First-principles data

## BeHg₃S₂Se₂ (space group #42), (001) biaxial strain, ε = -2%
hybrid DFT (HSE06) results
theoretical smallest direct gap: 1.008 eV
energy relative to the unstrained cell: 4.140 meV/atom
mean in-plane stress, positive in tension: -1.409 GPa

## Ru₂NiAl₃ (space group #123)
DFT (PBEsol) results
density of states within about 0.2 eV of the Fermi level: 0.566 states/eV per atom

## AgInGeSe4 (space group I-4)
hybrid DFT (HSE06) results
theoretical band gap: 1.88 eV
experimental value: AgInGeSe4 (tetragonal): band gap = 1.58 eV

## In2Ga2P3As (space group Cmm2)
DFT (r2SCAN) results
lowest optical phonon at the zone centre (negative if imaginary): 67.80 cm⁻¹
mean lattice thermal conductivity at 300 K: 30.67 W/(m K)
mean lattice thermal conductivity at 300 K with a single isotope of each element: 31.08 W/(m K)

## BeHgZn₃S₃Te₂ (space group #8)
hybrid DFT (HSE06) results
volume: 23.0 Å³ per atom

## otavite (cadmium carbonate), under 1.5 GPa pressure
DFT (r2SCAN) results
shear modulus (Hill average): 37.13 GPa
Young's modulus (Hill average): 100.5 GPa
elastic constant C11: 206.6 GPa
elastic constant C12: 109.5 GPa
elastic constant C13: 89.81 GPa

## InAl₂Se₃ (space group #12)
HSE06+D3(BJ) results
lowest optical phonon at the zone centre (negative if imaginary): 49.84 cm⁻¹

## YVOSe₂ (space group #12), under 2.5 GPa pressure
DFT-LDA results
net moment: 0.40 μB per atom